Simulation summary

When a substitutional Ta dopant in Si (spin-polarized, total moment 1 μB at charge state 0 and 2 μB at charge state -1) is calculated with HSE06, the offset ΔQ of the potential energy curve minima for charge states 0 and -1 is 0.63 amu^½ Å and the maximum ionic displacement between the 0 and -1 charge states is 0.03 angstrom.
We ran DD-r2SCAN on an Ag interstitial in low quartz (SiO2) (spin-polarized, total moment 0 μB at charge state +1 and 1 μB at charge state 0) (remark: one charge is never the lowest (negative U)) and found that its offset ΔQ of the potential energy curve minima for charge states +1 and 0 is 11.52 amu^½ Å and its maximum ionic displacement between the +1 and 0 charge states is 0.91 angstrom.
When an Ir interstitial in beta-Si3N4 (P63/m, hexagonal) (spin-polarized, total moment 1 μB at charge state +2 and 2 μB at charge state +1) is calculated with HISS, the offset ΔQ of the potential energy curve minima for charge states +2 and +1 is 1.86 amu^½ Å and the maximum ionic displacement between the +2 and +1 charge states is 0.20 angstrom.
We ran DD-r2SCAN on N on Ga's site in wurtzite GaN (P63mc) (net spin 1 μB at charge -1 and 2 μB at charge -2) (remark: the spin is unsure) and found that its offset ΔQ of the potential energy curve minima for charge states -1 and -2 is 1.61 amu^½ Å and its maximum ionic displacement between the -1 and -2 charge states is 0.14 angstrom.
We ran HISS on Si on Zr's site in monoclinic ZrO2 (P21/c) (net spin 1 μB at charge -1 and 0 μB at charge -2) and found that its offset ΔQ of the potential energy curve minima for charge states -1 and -2 is 1.76 amu^½ Å and its maximum ionic displacement between the -1 and -2 charge states is 0.14 angstrom.
When Ga on Ge's site next to a vacancy of Ge in diamond-cubic Ge (Fd-3m) (net spin 0 μB at charge -1 and 1 μB at charge -2) is calculated with HSE06 (remark: the spin is unsure; depends on the cell's size), the offset ΔQ of the potential energy curve minima for charge states -1 and -2 is 2.34 amu^½ Å and the maximum ionic displacement between the -1 and -2 charge states is 0.11 angstrom.
We ran DD-r2SCAN on a B interstitial in 4H-SiC (total magnetic moment 0 μB for q = +1 and 1 μB for q = 0, metastable configuration at q = +1) (remark: one charge is never the lowest (negative U)) and found that its offset ΔQ of the potential energy curve minima for charge states +1 and 0 is 1.12 amu^½ Å and its maximum ionic displacement between the +1 and 0 charge states is 0.22 angstrom.
When Mo substituting for Hf in monoclinic HfO2 (P21/c, monoclinic) (spin-polarized, total moment 0 μB at charge state +2 and 1 μB at charge state +1) is calculated with r²SCAN, the offset ΔQ of the potential energy curve minima for charge states +2 and +1 is 1.64 amu^½ Å and the maximum ionic displacement between the +2 and +1 charge states is 0.12 angstrom.